When Mg8ScPt6 (R-3, No. 148) is calculated with rVV10, the electronic density of states near the Fermi level (within about 0.4 eV) is 0.388 states/eV per atom.
We ran optB88-vdW on HfW2C2 (R-3m, No. 166) and found that its electronic density of states near the Fermi level (within about 0.4 eV) is 0.424 states/eV per atom.